We ran DFT (PBE) on Si6GeC5 [P31m] (under biaxial strain of +1% in the (0001) plane) and found that its unit-cell edge length a is 5.653 Å, its lattice parameter c is 5.304 Å, its ρ_calc is 3.408 g/cm³, its average nearest-neighbour interatomic distance is 1.960 Å, its min. Ge–1NN distance is 2.289 Å and its maximum distance from Ge to its first-shell neighbors is 2.294 Å.